Computed values

We ran PBEsol on HSE06 geometries on a pair made of substitutional fluorine on the oxygen site and substitutional yttrium on the germanium site in alpha-quartz GeO2 (#152) (charge -1, spin 1/2, about C1 symmetry, nucleus: Ge with 3 O at 1.77 to 1.79 Å, with the most spin) (remark: this charge is never the stable one) and found that its CQ(⁷³Ge) is 17.5 MHz and its net unpaired spin inside the atomic Voronoi polyhedron is 0.402 electrons.